Computed values

Q: What does r2SCAN+rVV10 give for the reaction Ru(C6H6)(chd) → Ru(chd)* + C6H6* (and then C6H6 leaves to the gas; Ru(C6H6)(chd) = (benzene)(1,3-cyclohexadiene)ruthenium) on clean (100)-oriented TiN surface (1.16 nm² of surface per supercell)?
A: The Bader charge of the reacting Ti atom at the transition state is 1.83 e, the Bader charge of the reacting N atom at the transition state is -1.71 e and the Bader charge of the reacting Ru atom at the transition state is 0.17 e.

Task: estimate the r2SCAN+rVV10 result for the etch step HF(g) → F (on 1 Ti) + H (on 1 O) (HF splitting its H-F bond, starting over Ti and O) on bare anatase TiO2(101) (1.16 nm² cell).
Answer: Bader charge of the reacting Ti atom at the transition state 2.36 e, Bader charge of the reacting O atom at the transition state -1.19 e, Bader charge of the reacting F atom at the transition state -0.75 e and Bader charge of the reacting H atom at the transition state 0.69 e

Task: estimate the r2SCAN+rVV10 result for the etch step (*O)3Ti(OH) + HF(g) + H2O(g) → (*O)3TiF + H2O(g) + H2O(g) (HF replacing OH, with H2O as the proton's relay; Ti in place of the reacting Si atom) on low-cristobalite SiO₂(101) carrying 4.9 single silanol (≡Si–OH) sites per nm² (simulation box with 1.63 nm² in-plane area) (remark: the saddle covers only a later part of the step; charges from the smooth valence density).
Answer: Bader charge of the reacting Ti atom at the transition state 2.33 e and Bader charge of the reacting F atom at the transition state -0.68 e

Task: estimate the r2SCAN+rVV10 result for the reaction Ru(dmbd)(CO)3 → C9H9O3Ru* + H* (by C-H scission; Ru(dmbd)(CO)3 = tricarbonyl(2,3-dimethylbutadiene)ruthenium) on clean TiSi₂(001) with the C54 structure (1.57 nm² of surface per supercell) (remark: other bonds change too; the slab has a lower form).
Answer: Bader charge of the reacting Ti atom at the transition state 1.33 e, Bader charge of the reacting C atom at the transition state -0.21 e and Bader charge of the reacting H atom at the transition state -0.25 e

Task: estimate the r2SCAN+rVV10 result for the etch step Cl2(g) → Cl (on 1 O and 1 Ti) + Cl (on 1 Ti) (Cl2 breaking its Cl-Cl bond) on adsorbate-free, TiO₂-terminated (001) slab of tetragonal SrTiO₃ (periodic surface cell, 1.21 nm² in area).
Answer: Bader charge of the reacting Ti atom at the transition state 2.30 e and Bader charge of the reacting O atom at the transition state -1.23 e

Task: estimate the r2SCAN+rVV10 result for the reaction TiCl4 → TiCl3* + Cl* at a full inhibitor layer of butanethiol (bound by BuSH → C4H9S* + ½ H2; 5.7 per nm²), less one molecule per cell, on clean ruthenium (0001) surface (1.57 nm² of surface per supercell) (remark: the inhibitors move aside, over an unknown barrier).
Answer: Bader charge of the reacting Ti atom at the transition state 1.78 e and Bader charge of the reacting Cl atom at the transition state -0.53 e